Within r²SCAN, CuAlTeSe [I2₁2₁2₁, No. 24] is found to have an RMS atomic displacement (Cu, a axis, 298 K) of 0.134 Å, a square root of the b-axis mean-square displacement of Cu at 298 K of 0.135 Å, an rms displacement of Cu along c at 298 K of 0.129 Å, an RMS atomic displacement (Al, a axis, 298 K) of 0.104 Å, a square root of the b-axis mean-square displacement of Al at 298 K of 0.100 Å and an rms displacement of Al along c at 298 K of 0.100 Å.

Within r²SCAN, AgCrTeO₆ [Cc, No. 9] is found to have an RMS atomic displacement (Te, a axis, 298 K) of 0.064 Å, a square root of the b-axis mean-square displacement of Te at 298 K of 0.061 Å, an rms displacement of Te along c at 298 K of 0.076 Å, an RMS atomic displacement (O, a axis, 298 K) of 0.085 Å, a square root of the b-axis mean-square displacement of O at 298 K of 0.084 Å and an rms displacement of O along c at 298 K of 0.090 Å.

GdRu₂B₂ [Fddd, No. 70] was studied in r²SCAN, where its RMS atomic displacement (B, a axis, 298 K) equals 0.095 Å, its square root of the b-axis mean-square displacement of B at 298 K equals 0.078 Å and its rms displacement of B along c at 298 K equals 0.086 Å.

AgBi2F12 [P-1] was studied in r2SCAN+rVV10, where its RMS atomic displacement (F, a axis, 298 K) equals 0.164 Å, its square root of the b-axis mean-square displacement of F at 298 K equals 0.166 Å and its rms displacement of F along c at 298 K equals 0.156 Å.

Within r²SCAN, gadolinium pyrosilicate [P2₁/c, No. 14] is found to have an RMS atomic displacement (Gd, a axis, 298 K) of 0.085 Å, a square root of the b-axis mean-square displacement of Gd at 298 K of 0.066 Å, an rms displacement of Gd along c at 298 K of 0.069 Å, an RMS atomic displacement (Si, a axis, 298 K) of 0.064 Å, a square root of the b-axis mean-square displacement of Si at 298 K of 0.067 Å and an rms displacement of Si along c at 298 K of 0.070 Å.

Within r²SCAN, ZrVGe [I4/mmm, No. 139] is found to have an rms displacement of Zr along c at 298 K of 0.061 Å, an rms thermal displacement of Zr atoms normal to the c axis at 298 K of 0.062 Å, an rms displacement of V along c at 298 K of 0.058 Å, an rms thermal displacement of V atoms normal to the c axis at 298 K of 0.076 Å, an rms displacement of Ge along c at 298 K of 0.064 Å and an rms thermal displacement of Ge atoms normal to the c axis at 298 K of 0.064 Å.

Within r²SCAN, RbNbF6 [R-3] is found to have an rms displacement of Rb along c at 298 K of 0.174 Å, an rms thermal displacement of Rb atoms normal to the c axis at 298 K of 0.168 Å, an rms displacement of Nb along c at 298 K of 0.151 Å, an rms thermal displacement of Nb atoms normal to the c axis at 298 K of 0.136 Å, an rms displacement of F along c at 298 K of 0.212 Å and an rms thermal displacement of F atoms normal to the c axis at 298 K of 0.185 Å.

Within r2SCAN+U, Y₂NiRhO₆ [P2₁/c, No. 14] is found to have an RMS atomic displacement (Rh, a axis, 298 K) of 0.056 Å, a square root of the b-axis mean-square displacement of Rh at 298 K of 0.053 Å, an rms displacement of Rh along c at 298 K of 0.056 Å, an RMS atomic displacement (O, a axis, 298 K) of 0.077 Å, a square root of the b-axis mean-square displacement of O at 298 K of 0.075 Å and an rms displacement of O along c at 298 K of 0.080 Å.

Within r²SCAN, YbAl2S4 [Cccm] is found to have an RMS atomic displacement (Yb, a axis, 298 K) of 0.126 Å, a square root of the b-axis mean-square displacement of Yb at 298 K of 0.110 Å, an rms displacement of Yb along c at 298 K of 0.104 Å, an RMS atomic displacement (Al, a axis, 298 K) of 0.076 Å, a square root of the b-axis mean-square displacement of Al at 298 K of 0.101 Å and an rms displacement of Al along c at 298 K of 0.102 Å.

CaSnS2F [P4/nmm] was studied in r2SCAN+rVV10, where its rms displacement of F along c at 298 K equals 0.104 Å and its rms thermal displacement of F atoms normal to the c axis at 298 K equals 0.089 Å.

Within r²SCAN, Zr₂Ge [P6̄2m, No. 189] is found to have an rms displacement of Zr along c at 298 K of 0.068 Å, an rms thermal displacement of Zr atoms normal to the c axis at 298 K of 0.066 Å, an rms displacement of Ge along c at 298 K of 0.075 Å and an rms thermal displacement of Ge atoms normal to the c axis at 298 K of 0.072 Å.

Within r²SCAN, ScMo₂O₇F [P2/c, No. 13] is found to have an RMS atomic displacement (O, a axis, 298 K) of 0.106 Å, a square root of the b-axis mean-square displacement of O at 298 K of 0.091 Å, an rms displacement of O along c at 298 K of 0.086 Å, an RMS atomic displacement (F, a axis, 298 K) of 0.068 Å, a square root of the b-axis mean-square displacement of F at 298 K of 0.134 Å and an rms displacement of F along c at 298 K of 0.133 Å.